First-principles data

crystal	symmetry	case	theory	remark	result
Cu4Ti3	I4/mmm, No. 139	ε = +1% along [001], all other strain components zero	MACE-MPA-0 (machine-learned potential)	without LO-TO splitting	highest phonon wavenumber at q = 0 (without LO–TO splitting) 279 1/cm
BiAlScLiO6	R3, No. 146	-	hybrid DFT (HSE06)	-	calculated E_g 2.76 eV
BaSrCa3Te5	Cm	-	DFT (PBEsol)	-	heat of formation -1.68 eV per atom
NiSiGe	F-43m, No. 216	-	LAK	-	heat of formation -0.06 eV per atom
γ-P3N5	-	at 16 GPa	DFT (PBEsol)	-	lowest zone-center optical phonon frequency (negative if imaginary) 278.0 1/cm; orientation-averaged phonon thermal conductivity at 300 K 113.2 W/mK; average lattice thermal conductivity of the isotopically pure crystal at 300 K 113.5 W/mK
Ca3SeC3	Cmmm, No. 65	ε = +1.5% along [010], all other strain components zero	PBEsol+D4	-	lowest zone-center optical phonon frequency (negative if imaginary) 46.68 1/cm
FeB-type TiSi	Pnma	-1% biaxial strain in the (001) plane	DFT (PBEsol)	-	total EPC strength λ 0.113; electron mean free path λ (300 K) 16.26 nm
SrBaN6Cl2	Pm, No. 6	-	B3LYP+SOC	-	calculated E_g 5.79 eV
Sn4GeSe5	I4, No. 79	-	DFT (r2SCAN)	-	lowest zone-center optical phonon frequency (negative if imaginary) -41.98 1/cm
TaRuVO6	P4_2nm, No. 102	-	DFT (r2SCAN)	doubtful	magnetization M 0.00 Bohr magnetons per atom
beta-cristobalite SiO2	I-42d, No. 122	+1.5% shear, axes [110] and [001]	hybrid DFT (HSE06)	-	lowest zone-center optical phonon frequency (negative if imaginary) 119.2 1/cm
Zn3HgSe4	P3m1, No. 156	-	DFT (PBEsol)	-	heat of formation -0.53 eV per atom